Calculated properties

crystal, symmetry, method, plasma frequency [eV], rms Fermi velocity [×10⁵ m/s], resistivity times mean free path [×10⁻¹⁶ Ω m²], lowest plasma frequency [eV], highest plasma frequency [eV], resistivity times mean free path along best axis [×10⁻¹⁶ Ω m²]
tetragonal Co3Ni12Ga, P4/mmm, r²SCAN, 5.28, 3.71, 8.92, 4.73, 5.54, 7.64